Calculated properties

Q: What does HISS give for In4HgSe3 (Pmn2_1, #31) (remark: doubtful)?
A: The theoretical band gap is 0.24 eV.

Task: estimate the r2SCAN+D3(BJ) result for Sb incorporated on the Se sublattice in ordered PtS1.6Se0.4 (P-3m1, #164) (1 of 6 replaced).
Answer: lattice parameter a 3.600 Å, lattice parameter c 25.00 Å, average of the 3 shortest interatomic distances from the doping site 2.617 Å and ΔV/V (per-atom volumes) -1.811 %

Task: estimate the DFT-r2SCAN result for Sn incorporated on the Cu sublattice in Pt7Cu (Fm-3m, #225) (1 of 4 replaced).
Answer: lattice parameter a 7.843 Å, average of the 12 shortest interatomic distances from the doping site 2.814 Å and ΔV/V (per-atom volumes) 1.454 %

Q: What does DD-PBE0 give for H incorporated on the O sublattice (3-fold site) in M-type yttrium orthotantalate (1 of 16 replaced) (remark: doubtful: differences from other cells or methods may come from unequal k-meshes, smearings or other settings)?
A: The maximum spin magnetic moment on a single atom is 0.368 μB.